Simulation summary

CsCl-type RuAl, vanadium-for-ruthenium substitution / RPBE (remark: not checked against measurements) / relaxation volume: 2.3 Å³ / slope of the defect formation energy versus biaxial strain in the (001) plane (tensile positive): -29 meV/% / strain derivative of the defect formation energy under uniaxial tension along [100]: -10 meV/%
corundum (Al2O3), (Si_{Al} + V_{Al}) complex, lowest-energy state along the hop path / DFT-HSE06 (remark: not checked against measurements) / relaxation volume of the defect with charge -2, electron chemical potential at the VBM: 2.5 Å³ / relaxation volume of the defect with charge -2, electron chemical potential at the CBM: -13.9 Å³
rocksalt TaC [Fm-3m], Ge_{Ta} defect / DFT-r2SCAN (remark: not checked against measurements) / relaxation volume: 0.3 Å³ / slope of the defect formation energy versus biaxial strain in the (001) plane (tensile positive): -11 meV/% / strain derivative of the defect formation energy under uniaxial tension along [100]: -5 meV/%
m-HfO2, Br_{O} defect, most favourable atomic arrangement for each defect charge / DD-r2SCAN (remark: not checked against measurements) / relaxation volume of the defect with charge +1, electron chemical potential at the VBM: 5.1 Å³ / relaxation volume of the defect with charge +1, electron chemical potential at the CBM: 6.3 Å³ / ∂E^f/∂ε_biax, (001) plane, tensile ε > 0, q = +1, EF = VBM: -307 meV/% / ∂E_form/∂ε for [100] uniaxial loading with free lateral relaxation, tensile strain positive, charge +1, Fermi energy at the VBM: 11 meV/%